First-principles data

crystal, case, method, quadrupole coupling eQVzz/h of ⁶⁹Ga [MHz], field-gradient asymmetry η, net spin on the atom (in its Voronoi cell) [electrons], net s spin on the atom (in its PAW sphere) [electrons], net p spin on the atom (in its PAW sphere) [electrons], net d spin on the atom (in its PAW sphere) [electrons]
wurtzite gallium(III) nitride, "Ca_Ga-H_i, charge +1, spin 1/2, about C1 symmetry, nucleus: Ga with 4 N at 1.91 to 1.98 Å, 1.98 Å from the atom with the most spin", HSE06, 24.9, 0.51, -0.005, -0.005, -0.010, 0.009